Simulation summary

Compound  System  Method  Remark  Result
Ru(0001)-(2×2)-O (0.25 ML, hcp sites)  reaction HfCl4 → HfCl3* + Cl* at a full inhibitor layer of aniline (bound by aniline → C6H6N* + ½ H2; 4.0 per nm²), at a gas pressure of 10 Pa, in a 1.76 nm² simulation cell  transition-state theory on optB88-vdW//r2SCAN+rVV10  not checked against measurements; an inhibitor lifts off the surface, over an unknown barrier; from a constrained structure, not a true saddle; includes a rearrangement of the surface; other bonds change too; the inhibitors move aside, over an unknown barrier; the product can fall back, so it assumes a further step that takes 1 s; the top may be a constrained point on the way into the layer; with estimated vibrations  log10 of the net rate per site in s⁻¹, ignoring competing reactions (150 °C) -7.2; log10 of the net rate per site in s⁻¹, ignoring competing reactions (250 °C) -6.3; log10 of the net rate per site in s⁻¹, ignoring competing reactions (350 °C) -7.3
clean TiN(100)  reaction [C8H18O3P]* + Mo(CO)6 → [C8H18O3P]Mo(CO)5* + CO at a full inhibitor layer of octylphosphonic acid (bound by OctPO3H2 → PC8H18O3* + ½ H2; 5.0 per nm²), less one molecule per cell,, at a gas pressure of 10 Pa, in a 1.78 nm² simulation cell  transition-state theory on optB88-vdW//r2SCAN+rVV10  not checked against measurements; from a constrained structure, not a true saddle; the final products' energy is unknown; with estimated vibrations  log10 of the net rate per site in s⁻¹, ignoring competing reactions (150 °C) -38.0; log10 of the net rate per site in s⁻¹, ignoring competing reactions (250 °C) -31.1; log10 of the net rate per site in s⁻¹, ignoring competing reactions (350 °C) -26.4
bare W-terminated (0001) WC  reaction [C6H5N]H* + Hf(NMe2)4 → [C6H5N]Hf(NMe2)3* + HNMe2 (Hf(NMe2)4 = tetrakis(dimethylamido)hafnium) at a full inhibitor layer of aniline (bound by aniline → C6H6N* + ½ H2; 3.4 per nm²), at a gas pressure of 10 Pa, in a 0.88 nm² simulation cell  transition-state theory on r2SCAN+rVV10  not checked against measurements; crowded by its periodic images; the layer has a lower form; with estimated vibrations  log10 of the net rate per site in s⁻¹, ignoring competing reactions (150 °C) 0.5; log10 of the net rate per site in s⁻¹, ignoring competing reactions (250 °C) -0.9; log10 of the net rate per site in s⁻¹, ignoring competing reactions (350 °C) -1.9
bare (111) face of platinum  reaction C2H3O2* → C2H2O + HO* at a full inhibitor layer of acetic acid (bound by AcOH → C2H3O2* + ½ H2; 7.2 per nm²), in-plane cell area 1.67 nm²  transition-state theory on r2SCAN+rVV10  this method missed its lab check on layers' densities and losses; a higher saddle may lie on the way; faster ways of decomposing weren't searched; other bonds change too; the product can fall back, so it assumes a further step that takes 1 s; the products may lie far above their lowest places; the saddle may be that of another motion; with estimated vibrations  log10 of the net rate per site in s⁻¹, ignoring competing reactions (150 °C) -28.4; log10 of the net rate per site in s⁻¹, ignoring competing reactions (250 °C) -20.6; log10 of the net rate per site in s⁻¹, ignoring competing reactions (350 °C) -17.0; log10 of the net rate per site in s⁻¹, ignoring competing reactions (450 °C) -14.6
clean TiC(100)  reaction Ru(tmm)(CO)3 → Ru(tmm)(CO)2* + CO* (Ru(tmm)(CO)3 = tricarbonyl(trimethylenemethane)ruthenium) at a full inhibitor layer of butanethiol (bound by BuSH → C4H9S* + H*; 2.5 per nm²), less one molecule per cell,, at a gas pressure of 10 Pa, in a 1.21 nm² simulation cell  transition-state theory on rev-vdW-DF2//r2SCAN+rVV10  not checked against measurements; the product can fall back, so it assumes a further step that takes 1 s; with estimated vibrations  log10 of the net rate per site in s⁻¹, ignoring competing reactions (150 °C) -11.5; log10 of the net rate per site in s⁻¹, ignoring competing reactions (250 °C) -11.9; log10 of the net rate per site in s⁻¹, ignoring competing reactions (350 °C) -12.4
bare (111) face of copper  reaction [C4H9S]* + Ru(PhEt)(Et-chd) → [C4H9S]Ru(PhEt)* + Et-chd (Ru(PhEt)(Et-chd) = (1-ethyl-1,4-cyclohexadiene)(ethylbenzene)ruthenium) at a full inhibitor layer of butanethiol (bound by BuSH → C4H9S* + ½ H2; 6.1 per nm²), less one molecule per cell,, at a gas pressure of 10 Pa, in a 1.48 nm² simulation cell  transition-state theory on optB88-vdW//r2SCAN+rVV10  not checked against measurements; from a constrained structure, not a true saddle; its electronic state is in doubt; the final products' energy is unknown; with estimated vibrations  log10 of the net rate per site in s⁻¹, ignoring competing reactions (150 °C) -35.0; log10 of the net rate per site in s⁻¹, ignoring competing reactions (250 °C) -28.2; log10 of the net rate per site in s⁻¹, ignoring competing reactions (350 °C) -23.6
bare (110) face of tungsten  reaction [C4H9S]* + Hf(OiPr)4 → OiPr* + [C4H9S]Hf(OiPr)3 (Hf(OiPr)4 = tetraisopropoxohafnium) at a full inhibitor layer of butanethiol (bound by BuSH → C4H9S* + ½ H2; 6.1 per nm²), at a gas pressure of 10 Pa, in a 1.48 nm² simulation cell  transition-state theory on optB88-vdW//r2SCAN+rVV10  not checked against measurements; a surface atom is drawn up, over an unknown barrier; an inhibitor lifts off the surface, over an unknown barrier; from a constrained structure, not a true saddle; the final products' energy is unknown; with estimated vibrations  log10 of the net rate per site in s⁻¹, ignoring competing reactions (150 °C) -108.1; log10 of the net rate per site in s⁻¹, ignoring competing reactions (250 °C) -88.5; log10 of the net rate per site in s⁻¹, ignoring competing reactions (350 °C) -75.2
hydroxylated monoclinic ZrO2(-111), with 4.5 bridging OH per nm², carrying the product of O-H* + MoO2(acac)2 → O-MoO2(acac)* + Hacac  reaction MoO2(acac)* + H2 → MoHO(OH)(acac)*, at a gas pressure of 10 Pa, in a 1.33 nm² simulation cell  transition-state theory on optB88-vdW//r2SCAN+rVV10  not checked against measurements; the product can fall back, so it assumes a further step that takes 1 s; with estimated vibrations  log10 of the net rate per site in s⁻¹, ignoring competing reactions (150 °C) -18.5; log10 of the net rate per site in s⁻¹, ignoring competing reactions (250 °C) -17.1; log10 of the net rate per site in s⁻¹, ignoring competing reactions (350 °C) -16.2; log10 of the net rate per site in s⁻¹, ignoring competing reactions (450 °C) -15.6
a-Si<sub>2</sub>N<sub>2</sub>O with NH<sub>2</sub>, OH and NH surface densities of 1.7, 3.4 and 3.4 nm⁻²  reaction O-[C3H9Si]* + Ru(EtCp)2 → O-Ru(EtCp)* + [C3H9Si]EtCp (Ru(EtCp)2 = bis(ethylcyclopentadienyl)ruthenium) at a full inhibitor layer of (dimethylamino)trimethylsilane (bound by SiMe3(NMe2) + H* → SiC3H9* + C2H7N; 2.5 per nm²), at a gas pressure of 10 Pa, in a 1.18 nm² simulation cell  transition-state theory on optB88-vdW//r2SCAN+rVV10  not checked against measurements; from a constrained structure, not a true saddle; its edge-sharing tetrahedra may be unusually reactive; one patch of a glass that a learned potential made; the final products' energy is unknown; the slab has a lower form; with estimated vibrations  log10 of the net rate per site in s⁻¹, ignoring competing reactions (150 °C) -55.7; log10 of the net rate per site in s⁻¹, ignoring competing reactions (250 °C) -45.4; log10 of the net rate per site in s⁻¹, ignoring competing reactions (350 °C) -38.3
aminated m-HfO<sub>2</sub>(001) with 3.8 bridging NH<sub>2</sub>/nm² and 3.8 bridging OH/nm²  reaction O-H* + Hf(NMe2)4 → O-Hf(NMe2)3* + HNMe2 (Hf(NMe2)4 = tetrakis(dimethylamido)hafnium), at a gas pressure of 10 Pa, in a 1.06 nm² simulation cell  transition-state theory on optB88-vdW//r2SCAN+rVV10  r2SCAN+rVV10 missed its lab check on sticking probabilities; a lower path may exist; crowded by its periodic images; the slab has a lower form  log10 of the net rate per site in s⁻¹, ignoring competing reactions (150 °C) 4.1; log10 of the net rate per site in s⁻¹, ignoring competing reactions (250 °C) 4.0; log10 of the net rate per site in s⁻¹, ignoring competing reactions (350 °C) 2.9; log10 of the net rate per site in s⁻¹, ignoring competing reactions (450 °C) 1.7
Cu<sub>2</sub>O(100) with 5.6 bridging OH/nm² (model of native copper oxide)  reaction [C2H5O]* + HfCl4 → Cl* + [C2H5O]HfCl3 at a full inhibitor layer of ethanol (bound by EtOH + OH* → C2H5O* + H2O; 5.6 per nm²), less one molecule per cell,, at a gas pressure of 10 Pa, in a 1.43 nm² simulation cell  transition-state theory on rev-vdW-DF2//r2SCAN+rVV10  not checked against measurements; from a constrained structure, not a true saddle; in the adsorbed product the ligand only bridges to the surface; other bonds change too; the top may be a constrained point on the way into the layer; with estimated vibrations  log10 of the net rate per site in s⁻¹, ignoring competing reactions (150 °C) -2.8; log10 of the net rate per site in s⁻¹, ignoring competing reactions (250 °C) -2.4; log10 of the net rate per site in s⁻¹, ignoring competing reactions (350 °C) -2.0
a-TiO<sub>2</sub> (4.1 OH/nm²)  reaction O-H* + Ru(dmpd)2 → O-Ru(dmpd)* + Hdmpd (Ru(dmpd)2 = bis(2,4-dimethylpentadienyl)ruthenium), at a gas pressure of 10 Pa, in a 1.46 nm² simulation cell  transition-state theory on HSE06-D3(BJ)//r2SCAN+rVV10  r2SCAN+rVV10 missed its lab check on sticking probabilities; an upper limit; one patch of a glass that a learned potential made  log10 of the net rate per site in s⁻¹, ignoring competing reactions (150 °C) 0.3; log10 of the net rate per site in s⁻¹, ignoring competing reactions (250 °C) 3.4; log10 of the net rate per site in s⁻¹, ignoring competing reactions (350 °C) 3.1
amorphous SiO2 with 4.1 OH per nm²  reaction O-H* + HfCl4 → O-HfCl3* + HCl at a full inhibitor layer of phenylphosphonic acid (bound by PhPO3H2 + OH* → PC6H6O3* + H2O; 3.4 per nm²), less one molecule per cell,, 1.45 nm² cell, gas at 10 Pa  transition-state theory on optB88-vdW//r2SCAN+rVV10  not checked against measurements; one patch of a glass that a learned potential made; the slab has a lower form; with estimated vibrations  log10 of the net rate per site in s⁻¹, ignoring competing reactions (150 °C) -6.2; log10 of the net rate per site in s⁻¹, ignoring competing reactions (250 °C) -2.5; log10 of the net rate per site in s⁻¹, ignoring competing reactions (350 °C) 0.0
bare TaN(100) (cubic, distorted)  reaction aniline → NHPh* + H* (by N-H scission, with the H going to the surface's N), at a gas pressure of 10 Pa, in a 1.54 nm² simulation cell  transition-state theory on r2SCAN+rVV10  this method missed its lab check on sticking probabilities; a structure isn't fully relaxed; the ideal slab's distortion is peculiar to this cell; the product can fall back, so it assumes a further step that takes 1 s; with estimated vibrations  log10 of the net rate per site in s⁻¹, ignoring competing reactions (150 °C) -5.0; log10 of the net rate per site in s⁻¹, ignoring competing reactions (250 °C) -3.9; log10 of the net rate per site in s⁻¹, ignoring competing reactions (350 °C) -3.2; log10 of the net rate per site in s⁻¹, ignoring competing reactions (450 °C) -2.7
NH<sub>2</sub>- and H-passivated Si(100)-(2×1) with one of each on every dimer and the NH<sub>2</sub> groups lined up on a single side of the row  reaction N-H* + HfCp(NMe2)3 → N-Hf(NMe2)3* + CpH (HfCp(NMe2)3 = (cyclopentadienyl)tris(dimethylamido)hafnium), at a gas pressure of 10 Pa, in a 1.18 nm² simulation cell  transition-state theory on HSE06-D3(BJ)//r2SCAN+rVV10  r2SCAN+rVV10 missed its lab check on sticking probabilities; a higher saddle may lie on the way; crowded by its periodic images; with estimated vibrations  log10 of the net rate per site in s⁻¹, ignoring competing reactions (150 °C) -14.3; log10 of the net rate per site in s⁻¹, ignoring competing reactions (250 °C) -12.5; log10 of the net rate per site in s⁻¹, ignoring competing reactions (350 °C) -11.3; log10 of the net rate per site in s⁻¹, ignoring competing reactions (450 °C) -10.4
β-Si3N4(0001) with 6.0 OH and 6.0 NH per nm², carrying the product of O-H* + Mo(NMe2)4 → O-Mo(NMe2)3* + HNMe2  reaction Mo(NMe2)3* + H2 → MoH(NMe2)2* + HNMe2, 1.50 nm² cell, gas at 10 Pa  transition-state theory on optB88-vdW//r2SCAN+rVV10  not checked against measurements; a bond of the adsorbed molecule is much longer than in the gas; the precursor's own reaction is doubtful; the slab has a lower form  log10 of the net rate per site in s⁻¹, ignoring competing reactions (150 °C) -11.8; log10 of the net rate per site in s⁻¹, ignoring competing reactions (250 °C) -9.1; log10 of the net rate per site in s⁻¹, ignoring competing reactions (350 °C) -7.2; log10 of the net rate per site in s⁻¹, ignoring competing reactions (450 °C) -5.9
bare (110) face of molybdenum  reaction MoCl5 → MoCl4* + Cl* at a full inhibitor layer of hexanethiol (bound by HexSH → C6H13S* + ½ H2; 5.9 per nm²), at a gas pressure of 10 Pa, in a 1.54 nm² simulation cell  transition-state theory on r2SCAN+rVV10  not checked against measurements; each molecule is taken to wait as the bound ion; from a constrained structure, not a true saddle; the adsorbed precursor is ionized, so this holds only at about one per cell; the inhibitors move aside, over an unknown barrier; the product can fall back, so it assumes a further step that takes 1 s; the top may be a constrained point on the way into the layer; with estimated vibrations  log10 of the net rate per site in s⁻¹, ignoring competing reactions (250 °C) -9.4; log10 of the net rate per site in s⁻¹, ignoring competing reactions (400 °C) -7.3; log10 of the net rate per site in s⁻¹, ignoring competing reactions (550 °C) -7.8
a-Al<sub>2</sub>O<sub>3</sub> (7.2 OH/nm²)  reaction Si2H6 → SiH2(SiH3)* + H* (with one of the surface's OH pulled off it and onto the Si, so that the unit has no bond to the surface), at a gas pressure of 10 Pa, in a 1.11 nm² simulation cell  transition-state theory on optB88-vdW//r2SCAN+rVV10  r2SCAN+rVV10 missed its lab check on sticking probabilities; a lower path may exist; a product has no bond to the surface, and might desorb; includes a surface proton's move; one patch of a glass that a learned potential made; the product can fall back, so it assumes a further step that takes 1 s; the saddle may be that of another motion; the slab has a lower form; with estimated vibrations  log10 of the net rate per site in s⁻¹, ignoring competing reactions (150 °C) -9.6; log10 of the net rate per site in s⁻¹, ignoring competing reactions (250 °C) -9.8; log10 of the net rate per site in s⁻¹, ignoring competing reactions (350 °C) -10.4; log10 of the net rate per site in s⁻¹, ignoring competing reactions (450 °C) -10.8
bare (0001) face of cobalt  reaction Hf(NMe2)4 → Hf(NMe2)3* + NMe2* (Hf(NMe2)4 = tetrakis(dimethylamido)hafnium) at a full inhibitor layer of butylphosphonic acid (bound by BuPO3H2 → PC4H10O3* + ½ H2; 5.4 per nm²), at a gas pressure of 10 Pa, in a 1.47 nm² simulation cell  transition-state theory on rev-vdW-DF2//r2SCAN+rVV10  not checked against measurements; a surface atom is drawn up, over an unknown barrier; from a constrained structure, not a true saddle; the final products' energy is unknown; the top may be a constrained point on the way into the layer; with estimated vibrations  log10 of the net rate per site in s⁻¹, ignoring competing reactions (150 °C) -62.8; log10 of the net rate per site in s⁻¹, ignoring competing reactions (250 °C) -51.8; log10 of the net rate per site in s⁻¹, ignoring competing reactions (350 °C) -44.3
bare CoSi<sub>2</sub>(111) slab with a Si-Co-Si top trilayer  reaction Hf(NMe2)4 → C8H23HfN4* + H* (by C-H scission; Hf(NMe2)4 = tetrakis(dimethylamido)hafnium) at a full inhibitor layer of aniline (bound by aniline → C6H6N* + H*; 3.6 per nm²), at a gas pressure of 10 Pa, in a 1.10 nm² simulation cell  transition-state theory on optB88-vdW//r2SCAN+rVV10  not checked against measurements; from a constrained structure, not a true saddle; the final products' energy is unknown; with estimated vibrations  log10 of the net rate per site in s⁻¹, ignoring competing reactions (150 °C) -45.3; log10 of the net rate per site in s⁻¹, ignoring competing reactions (250 °C) -38.4; log10 of the net rate per site in s⁻¹, ignoring competing reactions (350 °C) -33.6
native oxide of molybdenum, modeled as amorphous MoO<sub>3</sub> with 4.1 OH per nm²  reaction O-H* + Ru(EtCp)2 → O-Ru(EtCp)* + EtCpH (Ru(EtCp)2 = bis(ethylcyclopentadienyl)ruthenium) at a full inhibitor layer of (dimethylamino)trimethylsilane (bound by SiMe3(NMe2) + H* → SiC3H9* + C2H7N; 2.7 per nm²), less one molecule per cell,, at a gas pressure of 10 Pa, in a 1.46 nm² simulation cell  transition-state theory on rev-vdW-DF2//r2SCAN+rVV10  not checked against measurements; a lower path may exist; from a constrained structure, not a true saddle; one patch of a glass that a learned potential made; with estimated vibrations  log10 of the net rate per site in s⁻¹, ignoring competing reactions (150 °C) -18.1; log10 of the net rate per site in s⁻¹, ignoring competing reactions (250 °C) -14.9; log10 of the net rate per site in s⁻¹, ignoring competing reactions (350 °C) -12.7
hydroxylated hexagonal La2O3(0001), with 10.0 OH per nm²  reaction O-H* + Hf(NMe2)4 → O-Hf(NMe2)3* + HNMe2 (Hf(NMe2)4 = tetrakis(dimethylamido)hafnium) at a full inhibitor layer of butanethiol (bound by BuSH + OH* → C4H9S* + H2O; 5.8 per nm²), less one molecule per cell,, 1.20 nm² cell, gas at 10 Pa  transition-state theory on optB88-vdW//r2SCAN+rVV10  not checked against measurements; from a constrained structure, not a true saddle; the final products' energy is unknown; the slab has a lower form; the surface has many forms, and lower ones may exist; with estimated vibrations  log10 of the net rate per site in s⁻¹, ignoring competing reactions (150 °C) -60.4; log10 of the net rate per site in s⁻¹, ignoring competing reactions (250 °C) -50.4; log10 of the net rate per site in s⁻¹, ignoring competing reactions (350 °C) -43.6
4H-SiC(0001), with one H on each top Si atom  reaction Si-H* + Ru(PhEt)(Et-chd) → Si-Ru(Et-chd)(PhEt·H)* (Ru(PhEt)(Et-chd) = (1-ethyl-1,4-cyclohexadiene)(ethylbenzene)ruthenium), 0.98 nm² cell, gas at 10 Pa  transition-state theory on rev-vdW-DF2//r2SCAN+rVV10  this method missed its lab check on sticking probabilities; a higher saddle may lie on the way; a lower path may exist; crowded by its periodic images; on the hexagonally stacked one of this polytype's two terraces; the product can fall back, so it assumes a further step that takes 1 s; with estimated vibrations  log10 of the net rate per site in s⁻¹, ignoring competing reactions (150 °C) -35.4; log10 of the net rate per site in s⁻¹, ignoring competing reactions (250 °C) -31.1; log10 of the net rate per site in s⁻¹, ignoring competing reactions (350 °C) -28.3; log10 of the net rate per site in s⁻¹, ignoring competing reactions (450 °C) -26.2
amorphous Ta2O5 with 4.7 OH per nm², carrying the product of O-H* + Mo(PhEt)2 → O-Mo(PhEt)(PhEt·H)*  reaction Mo(PhEt)(PhEt·H)* + H2 → MoH(PhEt)* + PhEt·H2, 1.27 nm² cell, gas at 10 Pa  transition-state theory on optB88-vdW//r2SCAN+rVV10  not checked against measurements; a lower path may exist; a structure isn't fully relaxed; includes a rearrangement of the surface; one patch of a glass that a learned potential made; the precursor's own reaction is doubtful; the reference surface isn't in its lowest form; the saddle may be that of another motion; the slab has a lower form; the surface rearranged as it relaxed  log10 of the net rate per site in s⁻¹, ignoring competing reactions (150 °C) -4.4; log10 of the net rate per site in s⁻¹, ignoring competing reactions (250 °C) -2.6; log10 of the net rate per site in s⁻¹, ignoring competing reactions (350 °C) -1.3; log10 of the net rate per site in s⁻¹, ignoring competing reactions (450 °C) -0.4
OH-covered wurtzite CoO(0001) (5.7 bridging OH/nm²) as a model for the native oxide on Co  reaction C2H5O* + H2O → EtOH + OH* at a full inhibitor layer of ethanol (bound by EtOH + OH* → C2H5O* + H2O; 5.7 per nm²), at a gas pressure of 10 Pa, in a 1.40 nm² simulation cell  transition-state theory on rev-vdW-DF2//r2SCAN+rVV10  r2SCAN+rVV10 missed its lab check on layers' densities and losses; includes a rearrangement of the surface; the loss may only thin the layer; the reference surface relaxed to a lower form; this method nearly closes the oxide's gap  log10 of the net rate per site in s⁻¹, ignoring competing reactions (150 °C) 1.7; log10 of the net rate per site in s⁻¹, ignoring competing reactions (250 °C) 1.4; log10 of the net rate per site in s⁻¹, ignoring competing reactions (350 °C) 1.3; log10 of the net rate per site in s⁻¹, ignoring competing reactions (450 °C) 1.2
2×1-reconstructed Ge(100) with both atoms of each dimer terminated by one H apiece  reaction Ge-H* + AsH3 → Ge-AsH2* + H2, at a gas pressure of 10 Pa, in a 1.28 nm² simulation cell  transition-state theory on optB88-vdW//r2SCAN+rVV10  r2SCAN+rVV10 missed its lab check on sticking probabilities; a lower path may exist  log10 of the net rate per site in s⁻¹, ignoring competing reactions (150 °C) -14.8; log10 of the net rate per site in s⁻¹, ignoring competing reactions (250 °C) -11.6; log10 of the net rate per site in s⁻¹, ignoring competing reactions (350 °C) -9.4; log10 of the net rate per site in s⁻¹, ignoring competing reactions (450 °C) -7.8